DFT results

amorphous SiO2 surface bearing 4.1 OH groups per nm², reaction O-H* + (O)2Si(OEt)2* → (O)3Si(OEt)* + EtOH (later ligand exchange; following O-H* + Si(OEt)4 → O-Si(OEt)3* + EtOH and then O-H* + O-Si(OEt)3* → (O)2Si(OEt)2* + EtOH; the grafted Si is bonded to two O of the surface), 1.45 nm² supercell by RPBE//r2SCAN+rVV10 (remark: not checked against measurements; may be largely strain; one patch of a glass that a learned potential made) -> E_rxn to fully separated products 1.03 eV, ΔE_rxn (adsorbed products, before desorption) 0.92 eV, desorption energy of the gas-phase product 0.11 eV
ring opening of adsorbed cyclo[C(CH2CH3)(O)CHCCHCH] to CH3CH2C(O)CHCCHCH* on Ir(211) by r2SCAN+rVV10//rev-vdW-DF2 (remark: not checked against measurements) -> surface reaction energy ΔE, each adsorbate in its own cell -1.08 eV
clean TiN(100), reaction [C4H7O]* + MoCl5 → Cl* + [C4H7O]MoCl4* at a full inhibitor layer of butanal (bound by butanal → C4H7O* + ½ H2; 5.6 per nm²), less one molecule per cell,, surface cell area 1.78 nm² by rev-vdW-DF2//r2SCAN+rVV10 (remark: not checked against measurements; in the adsorbed product the ligand only bridges to the surface; other bonds change too) -> energy of the adsorbed products relative to the separated reactants -2.71 eV
bare (110) face of tungsten, reaction MoF6 → MoF5* + F* at a full inhibitor layer of trimethoxy(propyl)silane (bound by Si(nPr)(OMe)3 → SiC5H13O2* + CH2O* + ½ H2; 2.0 per nm²), surface cell area 1.48 nm² by r2SCAN+rVV10 (remark: not checked against measurements; the inhibitors move aside, over an unknown barrier) -> energy of the adsorbed products relative to the separated reactants -2.93 eV
organosilicate glass (SiCOH) with two methyl groups to three Si (modelled as Si27C18O45H54), reaction Si-O + NH3 → Si-NH2 + H-O of one molecule with one Si-O bond, at one 1.61 Å bond picked as typical, with the attacked Si bonded to 4 O, and the leaving O to 2 Si at an angle of 145° to the bond by PBE0-D3(BJ) on r2SCAN+rVV10 geometries (remark: the same calculation in r2SCAN+rVV10 missed its lab check on reaction energies; the glass is a bond-switching model) -> reaction energy ΔE referenced to the isolated molecule and the bare glass, negative if favorable 0.65 eV
formation of MoOBr3* and Br* from MoOBr4* on the Mo/N-terminated β-Mo2N(001) slab by RPBE//rev-vdW-DF2 (remark: this method puts whole depositions too far uphill) -> surface reaction energy ΔE, each adsorbate in its own cell -0.87 eV
phosphorus-doped oxide (PSG) with 1 P per 8 Si (Si32P4O74 cell), reaction P-O + NH3 → P-NH2 + H-O of one molecule with one P-O bond, P–O scission at a site chosen as representative, 1.55 Å bond, target P bound to 4 O, leaving-group O shared by 1 P and 1 Si with a bridging angle of 147° by r2SCAN on r2SCAN+rVV10 geometries (remark: the same calculation in r2SCAN+rVV10 missed its lab check on reaction energies; the glass is a bond-switching model) -> reaction energy ΔE referenced to the isolated molecule and the bare glass, negative if favorable 0.80 eV
the reaction CH3C(O)O* + O* → CH2C(O)O* + OH* on Mo(321) by RPBE//rev-vdW-DF2 (remark: not checked against measurements) -> surface reaction energy ΔE, each adsorbate in its own cell 0.97 eV
Cl-terminated Si(001)-(2×1) under +3.0% in-plane strain, reaction C (second layer) + Si (top layer) → C (top layer) + Si (second layer) (direct exchange between the top two layers; the two bonded atoms swap places directly, with no adatom or vacancy to help), 2.51 nm² supercell by HSE06-D3(BJ)//r2SCAN+rVV10 (remark: not checked against measurements) -> reaction energy (ΔE_rxn) 1.15 eV
amorphous Si3N4 with 4.3 NH2 and 4.3 NH per nm², reaction N-H* + Ru(acac)3 → N-Ru(acac)2* + Hacac (Ru(acac)3 = tris(acetylacetonato)ruthenium) at a full inhibitor layer of acetic acid (bound by AcOH + NH2* → C2H3O2* + NH3; 4.3 per nm²), less one molecule per cell,, 1.16 nm² cell by HSE06-D3(BJ)//r2SCAN+rVV10 (remark: not checked against measurements; its edge-sharing tetrahedra may be unusually reactive; one patch of a glass that a learned potential made; the slab has a lower form) -> energy of the separated products relative to the separated reactants 0.75 eV
SiHI2* dissociation to SiI2* + H* over the Ru/Si-terminated CsCl-type RuSi(110) slab by RPBE//rev-vdW-DF2 (remark: not checked against measurements) -> surface reaction energy ΔE, each adsorbate in its own cell 0.58 eV
CHCHCCCHCH* → CHCHCCCH* + CH* on Si-terminated IrSi(011) (b < a < c) by r2SCAN+rVV10//rev-vdW-DF2 (remark: not checked against measurements) -> surface reaction energy ΔE, each adsorbate in its own cell 1.23 eV
the reaction Al(iPr-amd)* → Al* + iPr-amd* on Cu(111), iPr-amd: N,N'-diisopropylacetamidinate by RPBE//rev-vdW-DF2 (remark: this method puts whole depositions too far uphill) -> surface reaction energy ΔE, each adsorbate in its own cell 2.51 eV
the reaction Ru(cyclo[CCHCHCHCH])(Cp)* → Ru(Cp)* + cyclo[CCHCHCHCH]* on Ru(0001) by RPBE//rev-vdW-DF2 (remark: this method puts whole depositions too far uphill) -> surface reaction energy ΔE, each adsorbate in its own cell 0.30 eV
a-Al2O3 with an OH site density of 7.2 sites/nm², reaction Hf(MeCp)2Me(OMe) → Hf(MeCp)2(OMe)* + Me* (Hf(MeCp)2Me(OMe) = methoxo(methyl)bis(methylcyclopentadienyl)hafnium), surface cell area 2.22 nm² by ωB97M-V//r2SCAN+rVV10 (remark: not checked against measurements; one patch of a glass that a learned potential made; other bonds change too; the slab has a lower form) -> energy of the adsorbed products relative to the separated reactants -0.89 eV
a-HfO2 with an OH site density of 6.7 sites/nm², reaction O-H* + Ru(C6H6)(chd) → O-Ru(chd)(C6H6·H)* (Ru(C6H6)(chd) = (benzene)(1,3-cyclohexadiene)ruthenium), surface cell area 1.19 nm² by optB88-vdW//r2SCAN+rVV10 (remark: not checked against measurements; one patch of a glass that a learned potential made) -> energy of the adsorbed products relative to the separated reactants, with surface annealing -0.42 eV
Cu2O(100) with 5.6 bridging OH/nm² (model of native copper oxide), reaction Hf(NO3)4 → Hf(NO3)3* + NO3*, surface cell area 1.43 nm² by HSE06-D3(BJ)//r2SCAN+rVV10 (remark: not checked against measurements) -> energy of the adsorbed products relative to the separated reactants, with surface annealing -1.43 eV
reaction NiCp2* + H* → Ni(Cp)* + CpH* on Ni-terminated δ-Ni2Si(100) (axes b < a < c) by optB88-vdW//rev-vdW-DF2 (remark: this method puts whole depositions too far uphill) -> surface reaction energy ΔE, each adsorbate in its own cell -2.81 eV
Si0.5Ge0.5(100)(2×1) at 1 ML Cl coverage (one Cl on each dimer atom), reaction SiH3Me → SiH2Me* + H* (SiH3Me = methylsilane), surface cell area 1.22 nm² by optB88-vdW//r2SCAN+rVV10 (remark: not checked against measurements; one random arrangement of the alloy) -> energy of the adsorbed products relative to the separated reactants 0.31 eV
transfer of CH3 from adsorbed Al(CH3) to the Al/Co-terminated CoAl(110) surface, leaving Al* by rev-vdW-DF2 (remark: this method puts whole depositions too far uphill) -> surface reaction energy ΔE, each adsorbate in its own cell 0.53 eV
reaction Rh(EtCp)(cod)* → Rh(cod)* + (EtCp)* on Rh(211), cod: 1,5-cyclooctadiene by RPBE//rev-vdW-DF2 (remark: this method puts whole depositions too far uphill) -> surface reaction energy ΔE, each adsorbate in its own cell -2.40 eV
amorphous Ta2O5 network, reaction Ta-O + HF → Ta-F + H-O of one molecule with one Ta-O bond, for one 2.06 Å Ta–O bond chosen for its low-energy transition state, attacked Ta coordinated by 5 O, leaving O by 2 Ta, Ta–O–Ta angle 139° by r2SCAN+rVV10 (remark: this method missed its lab check on reaction energies; a learned potential made the glass; other bonds change too; the search is unsure in glasses with a metal; the attacked bond doesn't fully break) -> reaction energy ΔE referenced to the isolated molecule and the bare glass, negative if favorable -0.91 eV
clean Si(001)-2x1, reaction AsCl3(g) → AsCl2* + Cl* (dissociative adsorption; the two halves go to opposite ends of two neighbouring dimers) at whichever two nearby dimer atoms give the lowest path (bare Si and bare Si), 2.36 nm² supercell by rev-vdW-DF2//r2SCAN+rVV10 (remark: not checked against measurements) -> E(product, best site found) − E(separated reactants) -3.03 eV
cleavage of hydrogen from surface-bound CH3C(CH)NCH, with CH2C(CH)NCH and H both staying adsorbed, on CoSi2(111) terminated by silicon by r2SCAN+rVV10//rev-vdW-DF2 (remark: not checked against measurements) -> surface reaction energy ΔE, each adsorbate in its own cell 0.24 eV
N(CH3)2 detachment step on Al–Ir-terminated IrAl(110) (AlCp(N(CH3)2)2* → AlCp(N(CH3)2)* + N(CH3)2*) by optB88-vdW//rev-vdW-DF2 (remark: this method puts whole depositions too far uphill) -> surface reaction energy ΔE, each adsorbate in its own cell 0.09 eV
PF2(ads) → PF(ads) + F(ads) on RhAl(110) with mixed Al/Rh termination by r2SCAN+rVV10//rev-vdW-DF2 (remark: not checked against measurements) -> surface reaction energy ΔE, each adsorbate in its own cell 0.24 eV
reaction Al(N(CH3)2)(iPr-amd)* → Al(iPr-amd)* + N(CH3)2* on Al-terminated θ-CuAl2(001), iPr-amd: N,N'-diisopropylacetamidinate by RPBE//rev-vdW-DF2 (remark: this method puts whole depositions too far uphill) -> surface reaction energy ΔE, each adsorbate in its own cell 1.04 eV
cleavage of iodine from surface-bound SiClI3, with SiClI2 and I both staying adsorbed, on NiSi2(111) terminated by silicon by RPBE//rev-vdW-DF2 (remark: not checked against measurements) -> surface reaction energy ΔE, each adsorbate in its own cell -1.14 eV
dissociation of adsorbed PO into adsorbed O and P on Al-terminated RuAl(100) by RPBE//rev-vdW-DF2 (remark: not checked against measurements) -> surface reaction energy ΔE, each adsorbate in its own cell -0.94 eV
Ti(CH3)2Cl2* → Ti(CH3)Cl2* + CH3* reaction on aluminum-terminated γ-TiAl(110) by rev-vdW-DF2 (remark: this method puts whole depositions too far uphill) -> surface reaction energy ΔE, each adsorbate in its own cell 0.39 eV
amorphous WO3 surface bearing 4.1 OH groups per square nanometer, a model of the native oxide on W metal, reaction [C2H3O2]* + Hf(NMe2)4 → NMe2* + [C2H3O2]Hf(NMe2)3 (Hf(NMe2)4 = tetrakis(dimethylamido)hafnium) at a full inhibitor layer of acetic acid (bound by AcOH + OH* → C2H3O2* + H2O; 3.4 per nm²), less one molecule per cell,, surface cell area 1.46 nm² by optB88-vdW//r2SCAN+rVV10 (remark: not checked against measurements; may be too low, as electrons probably enter the slab's coarsely sampled conduction band; one patch of a glass that a learned potential made) -> energy of the adsorbed products relative to the separated reactants -1.90 eV, energy of the separated products relative to the separated reactants -1.07 eV
cleavage of bromine from surface-bound Al(CH3)2Br, with Al(CH3)2 and Br both staying adsorbed, on Al3Ta(110) terminated by aluminum by r2SCAN+rVV10//rev-vdW-DF2 (remark: this method puts whole depositions too far uphill) -> surface reaction energy ΔE, each adsorbate in its own cell 0.46 eV